| compound | space group | case | theory | result |
|---|---|---|---|---|
| Sc<sub>2</sub>Ti<sub>3</sub>B<sub>10</sub> | P6/mmm | - | r2SCAN | energy above competing phases 1 meV/atom; states at Fermi level 0.23 per eV per atom |
| Ba2SnSbO6 | P4/mmm | - | r2SCAN+rVV10 | density 6.98 g/cm³; energy above competing phases 32 meV/atom; cohesive energy 5.19 eV/atom; states at Fermi level 0.05 per eV per atom |
| Mg2BeS3 | Imm2 | - | DD-r2SCANH | excess of the least direct gap over the band gap by DD-r2SCANH 0.16 eV |
| MgBe<sub>3</sub>Te<sub>4</sub> | Pmn2<sub>1</sub> | - | r2SCAN | electronic permittivity by r2SCAN 6.38 |
| MgAs2Br2 | R-3m | - | HSE06 | least vertical distance from the electrons' band to the next, near its edge, in HSE06, up to 5 eV 1.34 eV |
| ScMo2C2H | Immm | (010) surface | PBEsol | work function 2.1 eV |
| Ti<sub>2</sub>V<sub>4</sub>C<sub>5</sub> | C2/m | - | r2SCAN | density 5.38 g/cm³; energy above competing phases -15 meV/atom; cohesive energy 6.80 eV/atom; states at Fermi level 0.27 per eV per atom |
| Ge<sub>4</sub>O<sub>3</sub>Se<sub>5</sub> | P2 | - | r2SCAN | density 4.31 g/cm³; energy above competing phases 119 meV/atom; cohesive energy 3.82 eV/atom |
| MgAl<sub>2</sub>SiN<sub>4</sub> | P2<sub>1</sub> | - | r2SCAN | magnetic moment 0.0 μB per atom |
| RuSbAs | Pmn2<sub>1</sub> | - | Meep, on r2SCAN+rVV10 with the gap of HSE06 | wire-grid extinction ratio at 365 nm 50.6 dB; wire-grid transmittance at 365 nm 48 % |
| CaGa2O4 | Pna21 | - | r2SCAN | magnetic moment 0.0 μB per atom |
| ordered AgIn<sub>0.5</sub>Ga<sub>0.5</sub>Te<sub>1.5</sub>Se<sub>0.5</sub> | P1 | - | r2SCAN | volume 31 Å³ per atom |
| Ti<sub>2</sub>Ta<sub>2</sub>N<sub>5</sub> | C2/m | - | r2SCAN | formation energy -1.5 eV per atom |
| Zr7Al4C10 | P-3m1 | - | r2SCAN | magnetic moment 0.0 μB per atom |
| (1 0 1)-oriented CdAs<sub>4</sub> surface | P4<sub>1</sub>2<sub>1</sub>2 | - | r2SCAN+rVV10 | ionization energy 4.9 eV |
| ZrMo<sub>6</sub>O<sub>20</sub> | P-1 | - | r2SCAN | static dielectric constant 23 |